## Ga-Zn-O in the amorphous phase (Ga:Zn at. ratio 1:2), Zn atom (bonded to 4 O; 2.44 Å from the defect) at an O vacancy holding two H (charge +2; as one H on metal and a hydroxyl; the missing O was bonded to 1 Ga and 3 Zn; nearest metals Ga at 1.7 Å, Zn at 2.1 Å, Zn at 2.3 Å, Zn at 2.9 Å and Ga at 3.4 Å)
r2SCAN results
remark: not checked against measurements; a learned potential made the glass; without the cell's charged background, about 0.2 eV higher per unit of positive charge; with the core hole its sign may differ
initial-state Zn 1s binding-energy shift (relative to its element's mean in the defect-free film): 0.56 eV
initial-state Zn 1s binding-energy shift (relative to the same atom without the defect): 0.66 eV

## amorphous In-Zn oxide (In:Zn = 2:1), Zn atom (neighbours O at 1.92, 1.93, 1.93 and 2.25 Å; nearest metal In at 3.23 Å; 2.86 Å from the defect) at interstitial H (charge +1; as a hydroxyl; nearest metals In at 2.5 Å, In at 2.6 Å, Zn at 2.7 Å, In at 2.8 Å and Zn at 2.9 Å)
r2SCAN results
remark: not checked against measurements; a learned potential made the glass; without the cell's charged background, about 0.2 eV higher per unit of positive charge; with the core hole its sign may differ
initial-state Zn 1s binding-energy shift (relative to its element's mean in the defect-free film): 0.15 eV
initial-state Zn 1s binding-energy shift (relative to the same atom without the defect): 0.30 eV

## amorphous In-Ga-Zn-O (In:Ga:Zn = 10:1:1), Zn atom (neighbours O at 1.91, 2.02 and 2.03 Å; H at 1.54 Å; nearest metal Ga at 3.04 Å; 1.54 Å from the defect) at an O vacancy with one H 3.3 Å away (charge -1; as H on metal; the missing O was bonded to 2 Ga and 1 Zn; the metals nearest to the vacant site are Ga at 1.6 Å, In at 2.0 Å, Ga at 2.2 Å, Zn at 3.3 Å and In at 3.7 Å)
r2SCAN results
remark: not checked against measurements; a learned potential made the glass; it may ionize in a larger cell; metals trap two of the electrons, and in HSE06 such forms are almost never as stable as charge +1; includes a lasting rearrangement of the glass; without the cell's charged background, about 0.2 eV higher per unit of positive charge; with the core hole its sign may differ
initial-state Zn 1s binding-energy shift (relative to its element's mean in the defect-free film): 0.24 eV
initial-state Zn 1s binding-energy shift (relative to the same atom without the defect): 0.19 eV

## amorphous In-Ga-Zn-O (In:Ga:Zn = 1:4:1), Zn atom (bonded to 4 O; 2.36 Å from the defect) at interstitial H (charge -1; as a hydroxyl; nearest metals Zn at 2.4 Å, Ga at 2.4 Å, Ga at 2.4 Å, Ga at 2.5 Å and Ga at 2.7 Å)
r2SCAN results
remark: not checked against measurements; a learned potential made the glass; metals trap two of the electrons, and in HSE06 such forms are almost never as stable as charge +1; includes a lasting rearrangement of the glass; without the cell's charged background, about 0.2 eV higher per unit of positive charge; with the core hole its sign may differ
initial-state Zn 1s binding-energy shift (relative to its element's mean in the defect-free film): 0.16 eV
initial-state Zn 1s binding-energy shift (relative to the same atom without the defect): -0.54 eV

## In-Zn-O in the amorphous phase (In:Zn at. ratio 1:5), Zn atom (bonded to 3 O; to 4 O without the defect; 1.75 Å from the defect) at an O vacancy (charge 0; the missing O was bonded to 1 In and 3 Zn; nearest metals Zn at 1.7 Å, In at 1.8 Å, Zn at 2.1 Å, Zn at 2.2 Å and Zn at 3.2 Å)
r2SCAN results
remark: not checked against measurements; a learned potential made the glass; includes a lasting rearrangement of the glass; with the core hole its sign may differ
initial-state Zn 1s binding-energy shift (relative to its element's mean in the defect-free film): 1.11 eV
initial-state Zn 1s binding-energy shift (relative to the same atom without the defect): 0.99 eV

## amorphous In-Ga-Zn oxide (In:Ga:Zn = 3:2:1), Zn atom (bonded to 4 O and 1 H; to 4 O without the defect; 1.96 Å from the defect) at an O vacancy holding one H (charge +1; as H on metal; the missing O was bonded to 2 In, 1 Ga and 1 Zn; nearest metals Ga at 1.9 Å, Zn at 2.1 Å, In at 2.3 Å, In at 2.7 Å and In at 3.2 Å)
r2SCAN results
remark: not checked against measurements; a learned potential made the glass; without the cell's charged background, about 0.2 eV higher per unit of positive charge; with the core hole its sign may differ
initial-state Zn 1s binding-energy shift (relative to its element's mean in the defect-free film): 0.82 eV
initial-state Zn 1s binding-energy shift (relative to the same atom without the defect): 0.68 eV

## amorphous In-Ga-Zn-O (In:Ga:Zn = 1:3:6), Zn atom (bonded to 5 O; 3.84 Å from the defect) at an O vacancy with one H 2.3 Å away (charge -1; as H on metal; the missing O was bonded to 1 Ga and 3 Zn; the metals nearest to the vacant site are Ga at 1.5 Å, Zn at 1.7 Å, Zn at 1.7 Å, Zn at 2.6 Å and In at 3.4 Å)
r2SCAN results
remark: not checked against measurements; a learned potential made the glass; metals trap two of the electrons, and in HSE06 such forms are almost never as stable as charge +1; without the cell's charged background, about 0.2 eV higher per unit of positive charge; with the core hole its sign may differ
initial-state Zn 1s binding-energy shift (relative to its element's mean in the defect-free film): -0.19 eV
initial-state Zn 1s binding-energy shift (relative to the same atom without the defect): -0.06 eV

## Ga-Zn-O in the amorphous phase (Ga:Zn at. ratio 2:1), Zn atom (bonded to 4 O; 3.30 Å from the defect) at interstitial H (charge +1; as a hydroxyl; nearest metals Ga at 2.3 Å, Ga at 2.6 Å, Ga at 2.7 Å, Ga at 3.1 Å and Ga at 3.3 Å)
r2SCAN results
remark: not checked against measurements; a learned potential made the glass; includes a lasting rearrangement of the glass; without the cell's charged background, about 0.2 eV higher per unit of positive charge; with the core hole its sign may differ
initial-state Zn 1s binding-energy shift (relative to its element's mean in the defect-free film): -0.07 eV
initial-state Zn 1s binding-energy shift (relative to the same atom without the defect): 0.18 eV